Formula  Symmetry  System  Theory  Result
Sr₂YAg₂ intermetallic  No. 127  In on the Ag site (In_Ag), substitution level 1/12  r²SCAN  D(E) averaged from about 0.4 eV below to about 0.4 eV above EF 0.843 states/eV per atom
MgSn3  I4/mmm  In substituting for Sn (site 2 of 2), 1 in 24  HSE  D(E) averaged from about 0.4 eV below to about 0.4 eV above EF 0.437 states/eV per atom
L12 Fe₃Ge  -  Cr on the Fe site (Cr_Fe), substitution level 1/24  r2SCAN+rVV10  D(E) averaged from about 0.4 eV below to about 0.4 eV above EF 0.455 states/eV per atom; spin polarization around the Fermi energy -4.88 %; total spin magnetic moment of the cell 59.61 μB; maximum local spin moment 2.731 μB
Ni₃Ag₃Sn₂ intermetallic  No. 25  neutral Ni on the Sn site (Ni_Sn) (site 2 of 2), simulation box of 32 atoms  MN15-L  D(E) averaged from about 0.4 eV below to about 0.4 eV above EF 0.657 states/eV per atom
Al₆N₃P₂As  No. 6  -  GGA-PBEsol  D(E) averaged from about 0.4 eV below to about 0.4 eV above EF 0.056 states/eV per atom
TiSbTe  C2/m  neutral Sb vacancy, 30-atom cell  HSE  D(E) averaged from about 0.4 eV below to about 0.4 eV above EF 0.283 states/eV per atom
Ca4Bi2Sb  I-42d  -  rMS-RPBEl  D(E) averaged from about 0.4 eV below to about 0.4 eV above EF 0.586 states/eV per atom
FeCo3Al2  P4/mmm  -  r2SCAN+rVV10  D(E) averaged from about 0.4 eV below to about 0.4 eV above EF 0.274 states/eV per atom; spin polarization around the Fermi energy 18.72 %; maximum local spin moment 3.035 μB
calcium copper zinc silicide Ca₂Cu₄ZnSi₃  No. 115  neutral Zn on the Cu site (Zn_Cu) (site 2 of 3), simulation box of 30 atoms  DFT-LDA  D(E) averaged from about 0.4 eV below to about 0.4 eV above EF 0.384 states/eV per atom
platinum palladium selenide Pt₅PdSe₁₂  No. 12  neutral native Pt interstitial (Ptᵢ), simulation box of 36 atoms  r2SCAN+D3(BJ)  D(E) averaged from about 0.4 eV below to about 0.4 eV above EF 0.308 states/eV per atom
scandium silicide Sc₅Si₃  No. 193  Sb on the Sc site (Sb_Sc) (15-fold site), substitution level 1/20  r²SCAN  D(E) averaged from about 0.4 eV below to about 0.4 eV above EF 0.595 states/eV per atom
Mg₉In₂Al intermetallic  No. 123  -  SOGGA  D(E) averaged from about 0.4 eV below to about 0.4 eV above EF 0.398 states/eV per atom
Hf4CN  I41md  O substituting for N, 1 in 6  GGA-PBEsol  D(E) averaged from about 0.4 eV below to about 0.4 eV above EF 0.476 states/eV per atom
calcium gold silicide Ca₃Au₈Si₃  No. 2  Ag on the Au site (Ag_Au) (site 4 of 4), substitution level 1/16  HSE  D(E) averaged from about 0.4 eV below to about 0.4 eV above EF 0.304 states/eV per atom
WMo3N2  P-4m2  -  r2SCAN+SOC  D(E) averaged from about 0.4 eV below to about 0.4 eV above EF 0.614 states/eV per atom
Mg₃Y₃IrCuZn  No. 143  neutral Mg on the Y site (Mg_Y), simulation box of 27 atoms  AM05  D(E) averaged from about 0.4 eV below to about 0.4 eV above EF 0.724 states/eV per atom